Computed values

Crystal  Symmetry  Case  Functional  Remark  Defect formation enthalpy ΔHf [eV]
ScSbSeTe2  R3m, #160  neutral Te(i) center, relative to the pure elements, supercell of 35 atoms  rSCAN  doubtful: it includes the strain energy of another functional's geometry  3.0
B1 ScP  -  neutral Sc(i) center, 32-atom cell, P-rich growth conditions  PBEsol  -  6.4
ZrCuSiP  P4/nmm, #129  neutral Si(Cu) center, relative to the pure elements, supercell of 32 atoms  PBEsol  -  2.2
In2Al2BAs5  P1, #1  neutral V(In) center (site 2 of 2), relative to the pure elements, supercell of 30 atoms  MACE-MPA-0+D3(BJ) (machine-learned potential)  -  1.8
BeGePAs  R3m, #160  neutral V(As) center, relative to the pure elements, supercell of 28 atoms  PET-OMat-S (machine-learned potential)  -  1.4
PtAu  P4/mmm, #123  neutral V(Pt) center, 32-atom cell, Pt-rich growth conditions  MACE-MPA-0 (machine-learned potential)  -  0.6
ordered Sn0.5Ge0.5Se0.5Te0.5  R3m, #160  neutral V(Sn) center, relative to the pure elements, supercell of 28 atoms  PBEsol  doubtful  1.0
Be4CuAl  Cm, #8  neutral Be(Al) center, referenced to the elemental phases, 36 atoms per supercell, biaxial ε∥ = -4.5% in (110)  PW91  doubtful: it includes the strain energy of another functional's geometry  -0.2
double perovskite Cs2AgSbCl6  -  neutral V(Cs) center, relative to the pure elements, supercell of 30 atoms  PET-MAD-S 1.6 (machine-learned potential)  -  4.1
ScNbH2  Pmmm, #47  neutral V(Nb) center, relative to the pure elements, supercell of 32 atoms  PBE  -  2.1
NiSi3P4  I-42m  neutral F interstitial, 32-atom cell, from the pure elements  r²SCAN  -  -0.6
wurtzite CdTe  -  neutral V(Te) center, 36-atom cell, Te-rich growth conditions  PBEsol  -  2.6